When one impact of a neutral 75 eV Ar atom on bare Ru(0001) surface (incident along the normal, on a line that passes 0.77 Å from Ru at the top and 1.30 Å from Ru 2.0 Å below the top, slab at 0 K, depths below the host's highest atom, negative above it) is calculated with r²SCAN molecular dynamics (remark: one trajectory, not a mean), the projectile nearest-neighbour distance after 0.7 fs is 4.09 Å, the projectile nearest-neighbour distance after 4.1 fs is 3.46 Å, the projectile nearest-neighbour distance after 7.5 fs is 2.83 Å, the projectile nearest-neighbour distance after 10.9 fs is 2.21 Å, the projectile nearest-neighbour distance after 14.5 fs is 1.63 Å and the projectile nearest-neighbour distance after 17.7 fs is 1.31 Å.
We ran rev-vdW-DF2 on the reaction Co(tmeda)Cl2(g) + 2 Zn(C2H5)2(g) → Co(s) + 2 Zn(C2H5)Cl(g) + CH3N(CH3)CHCHN(CH3)CH3(g) + C2H4(g) + C2H6(g) + H2(g) (tmeda: tetramethylethylenediamine) (remark: this method missed its lab check, putting depositions too far uphill) and found that its electronic contribution to the reaction energy is -0.26 eV, its Δ_rG at 200 °C, p_i = 1 bar for every gas is -2.61 eV, its Δ_rG at 300 °C, p_i = 1 bar for every gas is -3.03 eV and its Δ_rG at 400 °C, p_i = 1 bar for every gas is -3.44 eV.